Simulation summary

| Formula | System | Theory | Remark | Result |
|---|---|---|---|---|
| (100) face of bare copper | ordered monolayer of the sulfonic acid C10H5F17O3S (R-SO3H → RSO3* + ½ H2, R = 1H,1H,2H,2H-perfluorodecyl) | rev-vdW-DF2 | not checked against measurements; a small difference, which magnifies errors | ΔE_rxn per additional molecule for a coverage change from 2.25 to 2.63 nm⁻² (exothermic if negative) -3.3 eV; ΔE_rxn per additional molecule for a coverage change from 2.63 to 3.16 nm⁻² (exothermic if negative) -1.7 eV |
| uncoated NiAl(110) substrate | ordered monolayer of the phosphonic acid C10H6F17O3P (R-PO(OH)2 → RPO3* + H2, R = 1H,1H,2H,2H-perfluorodecyl) | optB88-vdW on rev-vdW-DF2 geometries | not checked against measurements; a small difference, which magnifies errors | ΔE_rxn per additional molecule for a coverage change from 2.47 to 2.89 nm⁻² (exothermic if negative) -4.4 eV; ΔE_rxn per additional molecule for a coverage change from 2.89 to 3.46 nm⁻² (exothermic if negative) -3.7 eV |